Calculated properties

According to PBEsol ΔSCF on r²SCAN+rVV10 geometries, a Cl atom (bonded to Al of the surface) of reacted SiMe3Cl (split into C3H9Si (on O) and Cl (on Al)) on bare a-Al₂O₃ (adsorbed at an areal density of 0.90/nm²) (remark: its lab check passed, but had no case like this; one small patch, and a learned potential made the glass; other products may be lower) has a core-level Cl 2p3/2 binding energy (from the vacuum level of the adsorbate-free surface, calibrated to one measured line) of 204.41 eV.

According to r²SCAN ΔSCF on r²SCAN+rVV10 geometries, a Cl atom (bonded to Zr, and to Hf of the surface; one of 2 alike) of intact adsorbed ZrCl4 on a-HfO₂ (6.7 F/nm²) (adsorbed at an areal density of 0.84/nm²) (remark: its lab check passed, but had no case like this; one small patch, and a learned potential made the glass; the surface is metastable, as it has a lower form; a bond of the surface opens) has a core-level Cl 2p3/2 binding energy (from the vacuum level of the adsorbate-free surface, calibrated to one measured line) of 204.92 eV.

At the r²SCAN ΔSCF on r²SCAN+rVV10 geometries level, a Cl atom (bonded to Si of the surface) of reacted PCl3 (split into Cl2P (on Si) and Cl (on Si)) on Si(100)-(2×1):H,OH with one of each on every dimer and all OH along the same edge of the row (adsorbed at an areal density of 0.85/nm²) (remark: its lab check passed, but had no case like this; the surface is metastable, as it has a lower form; other products may be lower) shows a core-level Cl 2p3/2 binding energy (from the vacuum level of the adsorbate-free surface, calibrated to one measured line) of 203.90 eV.

At the PBEsol ΔSCF on r²SCAN+rVV10 geometries level, a Cl atom (bonded to Si of the surface) of reacted SiMe3Cl (split into C3H9Si (on N) and Cl (on Si)) on bare (101̄0) β-Si₃N₄ (adsorbed at an areal density of 0.76/nm²) (remark: its lab check passed, but had no case like this; other products may be lower) shows a core-level Cl 2p3/2 binding energy (from the vacuum level of the adsorbate-free surface, calibrated to one measured line) of 205.37 eV.